## amorphous In-Ga oxide (In:Ga = 1:5), O atom (bonded to 2 In and 1 Ga; 2.77 Å from the defect) at an O vacancy holding two H (charge 0; as two H on metals; the missing O was bonded to 1 In and 3 Ga; nearest metals Ga at 2.1 Å, Ga at 2.1 Å, In at 2.3 Å, Ga at 2.8 Å and In at 3.5 Å)
HSE06 on r²SCAN geometries results
remark: such values missed their lab check; a learned potential made the glass
C_Q(¹⁷O): 5.21 MHz